Simulation summary

- N_O point defect close to the interface of amorphous HfO₂ on amorphous SiO₂, 0.7 Å into the amorphous HfO2 from interface 1, at a site bonded to 1 Hf + 1 Si: HISS (remark: one site in one model; a metastable level in HSE06; the same calculation in HSE06 missed its lab check) transition level above valence band of amorphous HfO2 (+1/0) 2.07 eV, transition level above valence band of amorphous HfO2 (0/-1) 2.23 eV